Formula	Space group	Functional	(ρλ)_max (worst transport axis) [×10⁻¹⁶ Ω m²]
ScZr2Te4	C2/m	r²SCAN+rVV10	77.5
Sn3Te	P4/mmm	r²SCAN+rVV10	14.6